Crystal  Space group  Case  Theory  Remark  Result
Mg2 O3 Zn1  C2/m, no. 12  ε_biax = -3% in the (010) plane, all other strains zero  DFT-PBE  -  harmonic average of the effective mass of holes over crystal directions 1.329 mₑ; strain energy 23.40 meV/atom; direction-averaged in-plane stress σ_ip (positive for tension) -13.29 GPa
Mg2ZnCl6  C2/m  on the lattice of Mg2CdCl6  PBE+D3(BJ)  doubtful  harmonic average of the effective mass of holes over crystal directions 1.716 mₑ
ordered Hf0.25Ti0.75O2  Cm, no. 8  ε_biax = -1.5% in the (100) plane, all other strains zero  PW91  doubtful  harmonic average of the effective mass of holes over crystal directions 4.445 mₑ
Ta2NbPO10  Amm2  -  r²SCAN+D3(BJ)  doubtful  harmonic average of the effective mass of holes over crystal directions 2.600 mₑ
buetschliite (K2CaC2O6)  -  ε_biax = -3% in the (0001) plane  mBJ  doubtful  harmonic average of the effective mass of holes over crystal directions 2.857 mₑ
yttrium orthoaluminate (YAlO3)  I4/mcm, no. 140  -  DFT (r2SCAN)  doubtful  harmonic average of the effective mass of holes over crystal directions 1.919 mₑ
pyrite-type magnesium ditelluride  Pa-3, no. 205  ε_biax = -1.5% in the (111) plane  DFT (r2SCAN)  doubtful  harmonic average of the effective mass of holes over crystal directions 0.571 mₑ
T1-phase sodium niobate  -  -  DFT-PBEsol  doubtful  harmonic average of the effective mass of holes over crystal directions 1.757 mₑ
Al3 As1 Ga3 P5  Pmm2, no. 25  +1% strain along the [100] axis, no transverse cell relaxation  DFT-PBE  -  harmonic average of the effective mass of holes over crystal directions 0.257 mₑ; strain energy 0.988 meV/atom; uniaxial stress (+ tensile, − compressive) 1.487 GPa
clinopyroxene calcium magnesium metasilicate  -  ε_biax = +2% in the (001) plane, all other strains zero  DFT (r2SCAN)  -  harmonic average of the effective mass of holes over crystal directions 2.059 mₑ; strain energy 6.464 meV/atom; direction-averaged in-plane stress σ_ip (positive for tension) 4.939 GPa
Al2 S2 Se1  P-3m1, no. 164  -  DFT (LDA)  doubtful: the gap is so narrow that the bands may be inverted  harmonic average of the effective mass of holes over crystal directions 0.584 mₑ
pyrochlore cadmium pyroantimonate  -  -  DFT-PBEsol  doubtful  harmonic average of the effective mass of holes over crystal directions 2.942 mₑ